Task: estimate the PET-OMat-S (machine-learned potential) result for Mn$_3$Co$_3$Si$_2$ (P$\bar{4}$m2, #115).
Answer: isotropic shear modulus μ (Hill approximation) 79.92 GPa, modulus of elasticity (Hill average) 198.1 GPa, C11 194.5 GPa, C12 127.8 GPa, C13 78.94 GPa and C33 188.9 GPa

Task: estimate the PBE0 result for InGaAs$_2$ (P3m1, #156) (remark: doubtful: the run may have ended in a false, metastable or unconverged electronic or spin state).
Answer: computed band gap 0.46 eV
Experiment gives Ga0.5In0.5As (alloy) a band gap of 0.8 eV (polycrystal, 100 K, direct, n = 5e16 to 2.5e18 cm-3, photoconductivity).

Q: What does revTPSS give for FeRe$_2$CSn (P4/mmm, #123) (remark: not the ground state)?
A: The density of states N(E) averaged over approximately E$_F$ ± 0.2 eV is 0.698 states/eV per atom, the electron spin polarization in an energy window around E$_F$ is -22.88 % and the maximum site-projected spin moment is 1.424 μB.

Q: What does PET-OMat-S (machine-learned potential) give for GaAl$_4$As$_5$ (R3m, #160) (uniaxial [0001] strain of -1.2%)?
A: The V/N is 23.4 Å³ per atom.